compound & space group & system & theory & remark & result \\
\hline
(110)-oriented PdZn₈ surface & I4/mmm & 11.5 Å slab & DFT-PBEsol & - & density of states within about 0.2 eV of the Fermi level 0.309 states/eV per atom \\
Ta₂NbRu₂Cu & P4mm & - & HSE12s & - & density of states within about 0.2 eV of the Fermi level 0.457 states/eV per atom \\
(112̄0)-oriented Nb₄NiInC₂ surface & P6̄m2 & 4.7 Å slab & DFT-r2SCAN & doubtful & density of states within about 0.2 eV of the Fermi level 0.495 states/eV per atom \\
Hf₃CSb & Cmcm & - & DFT-HSE06 & - & density of states within about 0.2 eV of the Fermi level 0.327 states/eV per atom \\
(001)-oriented FeCoNi₃ surface & Cmcm & 13.9 Å slab & DFT-r2SCAN & - & density of states within about 0.2 eV of the Fermi level 0.669 states/eV per atom; spin polarisation near the Fermi level -58.76 %; largest spin moment on one atom 3.261 μB \\
CaRhIrSn₂ & P4/nmm & - & DFT-PBEsol & - & density of states within about 0.2 eV of the Fermi level 0.524 states/eV per atom \\
(010)-oriented FeCo₆Ga₅ surface & Cmmm & 6.0 Å slab & DFT (LDA) & - & density of states within about 0.2 eV of the Fermi level 0.905 states/eV per atom; spin polarisation near the Fermi level -32.28 %; largest spin moment on one atom 2.411 μB \\
(0001)-oriented Ti₂Pd₂Sn surface & R3̄m & 14.2 Å slab & DFT-HSE06 & - & density of states within about 0.2 eV of the Fermi level 0.306 states/eV per atom; spin polarisation near the Fermi level 49.25 %; largest spin moment on one atom 0.999 μB \\
Ba2ScO4 & I4/mmm & (001) surface, 13.2 Å film & OFR2 & - & density of states within about 0.2 eV of the Fermi level 1.239 states/eV per atom \\
CoPdNi & C2/m & (100) surface, 10.6 Å film & DFT-HSE06 & - & density of states within about 0.2 eV of the Fermi level 0.289 states/eV per atom; spin polarisation near the Fermi level -21.61 %; largest spin moment on one atom 2.269 μB \\
Sc3Sb2Te & C2/m & (010) surface, 12.3 Å film & r²SCAN+SOC & - & density of states within about 0.2 eV of the Fermi level 0.652 states/eV per atom \\
(112̄0)-oriented Nb₄GeC₂Sb surface & P6̄m2 & 4.9 Å slab & DFT-HSE06 & - & density of states within about 0.2 eV of the Fermi level 0.388 states/eV per atom \\
MoCu & P4/mmm & - & BLYP & - & density of states within about 0.2 eV of the Fermi level 0.691 states/eV per atom; mean Fermi velocity 5.754 10⁵ m/s \\
SrHfP₂ & R3m & - & DFT-PBEsol & - & density of states within about 0.2 eV of the Fermi level 0.190 states/eV per atom; mean Fermi velocity 5.213 10⁵ m/s; shear modulus (Hill average) 46.19 GPa; Young's modulus (Hill average) 116.5 GPa; elastic constant C11 128.6 GPa; elastic constant C12 50.82 GPa \\
(112̄0)-oriented Cr₄AlGeC₂ surface & P6̄m2 & 4.3 Å slab & DFT-r2SCAN & - & density of states within about 0.2 eV of the Fermi level 0.434 states/eV per atom; spin polarisation near the Fermi level 34.42 % \\
MgTaRu₂ & Fm3̄m & - & HLE17 & - & density of states within about 0.2 eV of the Fermi level 0.627 states/eV per atom; mean Fermi velocity 4.605 10⁵ m/s \\